Compound, Symmetry, Functional, Average plasma frequency [eV]
hexagonal WC, P-6m2, "r2SCAN, from the Fermi surface", 3.16
Li2HgBi, F-43m, "r2SCAN+rVV10, from the Fermi surface", 4.66
RbNb4HO5, P4/mmm, "r2SCAN, from the Fermi surface", 2.64
La4Te3S, R-3m, "r2SCAN+rVV10, from the Fermi surface", 2.82
NaMgAu, Pnma, "r2SCAN, from the Fermi surface", 5.05
Zr8C3N4, C2/m, "r2SCAN, from the Fermi surface", 3.58
Ti4Zn3Al, Pmmm, "r2SCAN, from the Fermi surface", 4.07
L21 AgAuZn2, -, "r2SCAN, from the Fermi surface", 9.28
KRh4Sb12, Im-3, "r2SCAN, from the Fermi surface", 1.64
Ir2Si3, P63/mmc, "r2SCAN, from the Fermi surface", 5.86
Zr2SnC MAX phase, -, "r2SCAN, from the Fermi surface", 4.91
SrPtSn, Pnma, "r2SCAN, from the Fermi surface", 3.41